Calculated properties

When an adlayer of NH on Si-terminated PtSi(011) (axes b < a < c) (1.58 nm² cell) is calculated with RPBE//rev-vdW-DF2 (remark: not checked against measurements; the surface itself rearranges; may be far too high, as forms that rebuild the surface were set aside), the mean energy of formation per adsorbate from NH3(g) and H2(g) at 10.1 per nm² is 0.67 eV and the mean energy of formation per adsorbate from NH3(g) and H2(g) at 13.3 per nm² is 0.93 eV. We ran r²SCAN+rVV10//rev-vdW-DF2 on CN/Ir(211) (1.09 nm² of surface per periodic cell) and found that its mean formation energy per adsorbate at 9.1 per nm², referenced to CH4(g), NH3(g) and H2(g) is 2.57 eV and its mean formation energy per adsorbate at 11.0 per nm², referenced to CH4(g), NH3(g) and H2(g) is 2.83 eV. We ran optB88-vdW//rev-vdW-DF2 on an adlayer of SiF on Rh(211) (1.07 nm² cell) and found that its mean formation energy per adsorbate at 0.9 per nm², referenced to HF(g), SiH4(g) and H2(g) is -3.77 eV, its mean formation energy per adsorbate at 3.7 per nm², referenced to HF(g), SiH4(g) and H2(g) is -3.62 eV, its mean formation energy per adsorbate at 5.6 per nm², referenced to HF(g), SiH4(g) and H2(g) is -3.38 eV, its mean formation energy per adsorbate at 7.5 per nm², referenced to HF(g), SiH4(g) and H2(g) is -3.28 eV, its mean formation energy per adsorbate at 9.4 per nm², referenced to HF(g), SiH4(g) and H2(g) is -3.14 eV and its mean formation energy per adsorbate at 11.2 per nm², referenced to HF(g), SiH4(g) and H2(g) is -2.96 eV. When the (110) facet of CoSi2, Co/Si-terminated, with adsorbed CH2CHCH2 (1.21 nm² of surface per periodic cell) is calculated with RPBE//rev-vdW-DF2 (remark: not checked against measurements), the mean energy of formation per adsorbate from CH4(g) and H2(g) at 7.4 per nm² is 4.39 eV. We ran optB88-vdW//rev-vdW-DF2 on an adsorbed SiCl layer on the Si-terminated (210) surface of TiSi (lattice constants b < c < a) (0.97 nm² of surface per periodic cell) (remark: not checked against measurements) and found that its mean formation energy per adsorbate at 1.0 per nm², referenced to SiH4(g), HCl(g) and H2(g) is -1.17 eV and its mean formation energy per adsorbate at 12.3 per nm², referenced to SiH4(g), HCl(g) and H2(g) is -0.57 eV. We ran optB88-vdW//rev-vdW-DF2 on atomic oxygen overlayer on the nickel (111) surface (0.85 nm² of surface per periodic cell) (remark: not checked against measurements) and found that its E_form per adsorbate (mean, 1.2 nm⁻², O2(g) reference) is -2.50 eV, its E_form per adsorbate (mean, 4.7 nm⁻², O2(g) reference) is -2.50 eV, its E_form per adsorbate (mean, 7.1 nm⁻², O2(g) reference) is -2.28 eV, its E_form per adsorbate (mean, 9.4 nm⁻², O2(g) reference) is -2.12 eV, its E_form per adsorbate (mean, 10.6 nm⁻², O2(g) reference) is -1.97 eV and its E_form per adsorbate (mean, 11.8 nm⁻², O2(g) reference) is -1.86 eV. When acac/Ru(0001) (1.59 nm² cell, acac: acetylacetonate) is calculated with RPBE//rev-vdW-DF2 (remark: not checked against measurements), the mean formation energy per adsorbate at 4.4 per nm², referenced to CH4(g), H2O(g) and H2(g) is 7.42 eV. We ran rev-vdW-DF2 on SiH3* on Si-terminated tetragonal MoSi2(112) (1.24 nm² of surface per periodic cell) (remark: not checked against measurements) and found that its mean energy of formation per adsorbate from SiH4(g) and H2(g) at 7.3 per nm² is -0.43 eV and its mean energy of formation per adsorbate from SiH4(g) and H2(g) at 9.7 per nm² is -0.18 eV. We ran optB88-vdW//rev-vdW-DF2 on atomic chlorine overlayer on the molybdenum (111) surface (1.2 nm² of surface per periodic cell) and found that its E_form per adsorbate (mean, 0.8 nm⁻², Cl2(g) reference) is -3.02 eV, its E_form per adsorbate (mean, 3.3 nm⁻², Cl2(g) reference) is -3.11 eV, its E_form per adsorbate (mean, 5.8 nm⁻², Cl2(g) reference) is -3.13 eV, its E_form per adsorbate (mean, 6.7 nm⁻², Cl2(g) reference) is -3.07 eV, its E_form per adsorbate (mean, 7.5 nm⁻², Cl2(g) reference) is -2.96 eV and its E_form per adsorbate (mean, 9.2 nm⁻², Cl2(g) reference) is -2.68 eV. We ran rev-vdW-DF2 on CH3O adlayer on the Si-terminated NbSi2 (10-12) facet (1.53 nm² of surface per periodic cell) (remark: not checked against measurements; the surface itself rearranges) and found that its mean formation energy per adsorbate at 7.8 per nm², referenced to CH4(g), H2O(g) and H2(g) is -0.02 eV, its mean formation energy per adsorbate at 8.5 per nm², referenced to CH4(g), H2O(g) and H2(g) is 0.05 eV, its mean formation energy per adsorbate at 9.1 per nm², referenced to CH4(g), H2O(g) and H2(g) is 0.14 eV and its mean formation energy per adsorbate at 11.7 per nm², referenced to CH4(g), H2O(g) and H2(g) is 0.48 eV. When CH adlayer on the Si-terminated NiSi2 (111) facet (1.15 nm² of surface per periodic cell) is calculated with optB88-vdW//rev-vdW-DF2 (remark: not checked against measurements), the mean energy of formation per adsorbate from CH4(g) and H2(g) at 0.9 per nm² is 1.80 eV. When a layer of Cl(ads) on N-terminated ε-TaN(10-11) (1.12 nm² of surface per periodic cell) is calculated with RPBE//rev-vdW-DF2 (remark: not checked against measurements; the surface itself rearranges; lies above a mixture of thinner and denser layers in rev-vdW-DF2), the E_form per adsorbate (mean, 11.6 nm⁻², Cl2(g) reference) is -1.34 eV.